NbSe$_8$Te$_3$ (#12) / r²SCAN+D3(BJ) (remark: doubtful: the cell and its end members may not have kept one structure) / energy relative to the composition-weighted average of TeSe$_2$ and NbSe$_2$ in their C2/m forms 29.73 meV per atom